DFT results

SiClI2* decomposition to SiI2* + Cl* on CoSi(100); non-spin-polarized r2SCAN+rVV10//rev-vdW-DF2 (remark: the same calculation in rev-vdW-DF2 missed its lab check; these minima needn't be the lowest); ETS − E_min, with min the local minimum just before the transition state: 0.207 eV; reverse reaction barrier, Eb,rev, from the minimum reached by downhill relaxation from the TS to the product side: 0.346 eV
the reaction MoO2(NH2)Cl2* → MoO2(NH2)Cl* + Cl* on β-Mo2N(001); non-spin-polarized r2SCAN+rVV10//rev-vdW-DF2 (remark: the same calculation in rev-vdW-DF2 missed its lab check; these minima needn't be the lowest); ETS − E_min, with min the local minimum just before the transition state: 0.079 eV; reverse reaction barrier, Eb,rev, from the minimum reached by downhill relaxation from the TS to the product side: 0.226 eV
surface reaction C2H5(ads) → CH3(ads) + CH2(ads) on NbSi2(10-12); non-spin-polarized r2SCAN+rVV10//rev-vdW-DF2 in VASP (remark: the same calculation in rev-vdW-DF2 missed its lab check; these minima needn't be the lowest); ETS − E_min, with min the local minimum just before the transition state: 1.882 eV; reverse reaction barrier, Eb,rev, from the minimum reached by downhill relaxation from the TS to the product side: 0.661 eV
CHCHCHCCHO* + O* → CCHCHCCHO* + OH* step on the (111) surface of Ir; non-spin-polarized r2SCAN+rVV10//rev-vdW-DF2 (remark: the same calculation in rev-vdW-DF2 missed its lab check; these minima needn't be the lowest); ETS − E_min, with min the local minimum just before the transition state: 1.272 eV; reverse reaction barrier, Eb,rev, from the minimum reached by downhill relaxation from the TS to the product side: 1.033 eV
SiC* → C* + Si* on Ru(0001); non-spin-polarized r2SCAN+rVV10//rev-vdW-DF2 (remark: the same calculation in rev-vdW-DF2 missed its lab check; these minima needn't be the lowest); ETS − E_min, with min the local minimum just before the transition state: 0.389 eV; reverse reaction barrier, Eb,rev, from the minimum reached by downhill relaxation from the TS to the product side: 0.490 eV
SiCl2F* decomposition to SiCl2* + F* on NiSi2(111); non-spin-polarized r2SCAN+rVV10//rev-vdW-DF2 (remark: the same calculation in rev-vdW-DF2 missed its lab check; these minima needn't be the lowest); ETS − E_min, with min the local minimum just before the transition state: 0.481 eV; reverse reaction barrier, Eb,rev, from the minimum reached by downhill relaxation from the TS to the product side: 0.686 eV
reaction Al(CH3CH(CH3)O)(N(CH3)2)* → Al(CH3CH(CH3)O)* + N(CH3)2* on Al3Ti(110); non-spin-polarized r2SCAN+rVV10//rev-vdW-DF2 in VASP (remark: the same calculation in rev-vdW-DF2 missed its lab check; these minima needn't be the lowest); ETS − E_min, with min the local minimum just before the transition state: 1.128 eV; reverse reaction barrier, Eb,rev, from the minimum reached by downhill relaxation from the TS to the product side: 0.611 eV
reaction CH3CH2CHC* → CH3CHCHC* + H* on θ-CuAl2(001); non-spin-polarized r2SCAN+rVV10//rev-vdW-DF2 (remark: the same calculation in rev-vdW-DF2 missed its lab check; these minima needn't be the lowest); ETS − E_min, with min the local minimum just before the transition state: 0.975 eV; reverse reaction barrier, Eb,rev, from the minimum reached by downhill relaxation from the TS to the product side: 0.447 eV
CH2CHCH2* + O* → CH2CCH2* + OH* step on the (111) surface of Cu; non-spin-polarized r2SCAN+rVV10//rev-vdW-DF2 (remark: the same calculation in rev-vdW-DF2 missed its lab check; these minima needn't be the lowest); ETS − E_min, with min the local minimum just before the transition state: 1.218 eV; reverse reaction barrier, Eb,rev, from the minimum reached by downhill relaxation from the TS to the product side: 0.596 eV
the reaction HCHO* → CH2* + O* on Mo5Si3(110); non-spin-polarized r2SCAN+rVV10//rev-vdW-DF2 (remark: the same calculation in rev-vdW-DF2 missed its lab check; these minima needn't be the lowest); ETS − E_min, with min the local minimum just before the transition state: 1.168 eV; reverse reaction barrier, Eb,rev, from the minimum reached by downhill relaxation from the TS to the product side: 2.110 eV
SiH3I* decomposition to SiH2I* + H* on ZrSi2(021); non-spin-polarized r2SCAN+rVV10//rev-vdW-DF2 in VASP (remark: the same calculation in rev-vdW-DF2 missed its lab check; these minima needn't be the lowest); ETS − E_min, with min the local minimum just before the transition state: 0.182 eV; reverse reaction barrier, Eb,rev, from the minimum reached by downhill relaxation from the TS to the product side: 0.936 eV
CH3CH(CH3)NCH2* decomposition to CH3CH(CH3)NCH* + H* on CoSi2(111); non-spin-polarized r2SCAN+rVV10//rev-vdW-DF2 in VASP (remark: the same calculation in rev-vdW-DF2 missed its lab check; these minima needn't be the lowest); ETS − E_min, with min the local minimum just before the transition state: 0.234 eV; reverse reaction barrier, Eb,rev, from the minimum reached by downhill relaxation from the TS to the product side: 0.662 eV
AlHCl* decomposition to AlCl* + H* on NiAl(110); non-spin-polarized r2SCAN+rVV10//rev-vdW-DF2 in VASP (remark: the same calculation in rev-vdW-DF2 missed its lab check; these minima needn't be the lowest); ETS − E_min, with min the local minimum just before the transition state: 0.056 eV; reverse reaction barrier, Eb,rev, from the minimum reached by downhill relaxation from the TS to the product side: 0.176 eV
reaction CH3N* → CH2N* + H* on tetragonal WSi2(112); non-spin-polarized r2SCAN+rVV10//rev-vdW-DF2 in VASP (remark: the same calculation in rev-vdW-DF2 missed its lab check; these minima needn't be the lowest); ETS − E_min, with min the local minimum just before the transition state: 1.326 eV; reverse reaction barrier, Eb,rev, from the minimum reached by downhill relaxation from the TS to the product side: 0.653 eV
reaction NH* + O* → OH* + N* on Mo(110); non-spin-polarized r2SCAN+rVV10//rev-vdW-DF2 in VASP (remark: the same calculation in rev-vdW-DF2 missed its lab check; these minima needn't be the lowest); ETS − E_min, with min the local minimum just before the transition state: 1.593 eV; reverse reaction barrier, Eb,rev, from the minimum reached by downhill relaxation from the TS to the product side: 0.647 eV
reaction cyclo[CH(SiCl3)CHCHCHCH]* → cyclo[CH(SiCl2)CHCHCHCH]* + Cl* on C54-TiSi2(111); non-spin-polarized r2SCAN+rVV10//rev-vdW-DF2 (remark: the same calculation in rev-vdW-DF2 missed its lab check; these minima needn't be the lowest); ETS − E_min, with min the local minimum just before the transition state: 0.998 eV; reverse reaction barrier, Eb,rev, from the minimum reached by downhill relaxation from the TS to the product side: 1.074 eV
the reaction Ta(CH3)Br4* + H* → TaBr4* + CH4* on Al3Ta(110); non-spin-polarized r2SCAN+rVV10//rev-vdW-DF2 (remark: the same calculation in rev-vdW-DF2 missed its lab check; these minima needn't be the lowest); ETS − E_min, with min the local minimum just before the transition state: 0.699 eV; reverse reaction barrier, Eb,rev, from the minimum reached by downhill relaxation from the TS to the product side: 1.937 eV
surface reaction AlH(CH3)2(ads) → AlH(CH3)(ads) + CH3(ads) on RuAl(100); non-spin-polarized r2SCAN+rVV10//rev-vdW-DF2 (remark: the same calculation in rev-vdW-DF2 missed its lab check; these minima needn't be the lowest); ETS − E_min, with min the local minimum just before the transition state: 0.807 eV; reverse reaction barrier, Eb,rev, from the minimum reached by downhill relaxation from the TS to the product side: -0.018 eV
CH3CH* decomposition to CH3C* + H* on HfSi(210); non-spin-polarized r2SCAN+rVV10//rev-vdW-DF2 in VASP (remark: the same calculation in rev-vdW-DF2 missed its lab check; these minima needn't be the lowest); ETS − E_min, with min the local minimum just before the transition state: 1.157 eV; reverse reaction barrier, Eb,rev, from the minimum reached by downhill relaxation from the TS to the product side: 0.787 eV
reaction cyclo[CH(SiI)CHCHCHCH]* → cyclo[CH(Si)CHCHCHCH]* + I* on PtSi(011); non-spin-polarized r2SCAN+rVV10//rev-vdW-DF2 (remark: the same calculation in rev-vdW-DF2 missed its lab check; these minima needn't be the lowest); ETS − E_min, with min the local minimum just before the transition state: 0.052 eV; reverse reaction barrier, Eb,rev, from the minimum reached by downhill relaxation from the TS to the product side: 0.466 eV
CH2NH* decomposition to CH2N* + H* on IrSi(011); non-spin-polarized r2SCAN+rVV10//rev-vdW-DF2 in VASP (remark: the same calculation in rev-vdW-DF2 missed its lab check; these minima needn't be the lowest); ETS − E_min, with min the local minimum just before the transition state: 0.879 eV; reverse reaction barrier, Eb,rev, from the minimum reached by downhill relaxation from the TS to the product side: 0.742 eV
the reaction SiI2OH* → SiIOH* + I* on CsCl-type RuSi(110); non-spin-polarized r2SCAN+rVV10//rev-vdW-DF2 in VASP (remark: the same calculation in rev-vdW-DF2 missed its lab check; these minima needn't be the lowest); ETS − E_min, with min the local minimum just before the transition state: 0.177 eV; reverse reaction barrier, Eb,rev, from the minimum reached by downhill relaxation from the TS to the product side: 0.016 eV
reaction Al(CH3)I* → AlI* + CH3* on γ-TiAl(110); non-spin-polarized r2SCAN+rVV10//rev-vdW-DF2 in VASP (remark: the same calculation in rev-vdW-DF2 missed its lab check; these minima needn't be the lowest); ETS − E_min, with min the local minimum just before the transition state: 0.401 eV; reverse reaction barrier, Eb,rev, from the minimum reached by downhill relaxation from the TS to the product side: 0.042 eV
the reaction Al(CH3CH(CH2)CH3)2* → Al(CH3CH(CH2)CH3)* + CH3CH(CH2)CH3* on RhAl(110); non-spin-polarized r2SCAN+rVV10//rev-vdW-DF2 (remark: the same calculation in rev-vdW-DF2 missed its lab check; these minima needn't be the lowest); ETS − E_min, with min the local minimum just before the transition state: 0.114 eV; reverse reaction barrier, Eb,rev, from the minimum reached by downhill relaxation from the TS to the product side: 0.196 eV